Computed values

| Compound | Space group | Functional | EFG tensor eigenvalue Vzz for Ni [×10²¹ V/m²] | (Vxx − Vyy)/Vzz at the Ni site | Absolute value of eQV_zz/h at the nickel nucleus [MHz] | Highest nuclear quadrupole resonance frequency of nickel [MHz] | EFG tensor eigenvalue Vzz for Rh [×10²¹ V/m²] | (Vxx − Vyy)/Vzz at the Rh site |
|---|---|---|---|---|---|---|---|---|
| Cu6RhNi | Amm2 | r2SCAN | -2.50 | 0.04 | 9.80 | 4.90 | 3.39 | 0.83 |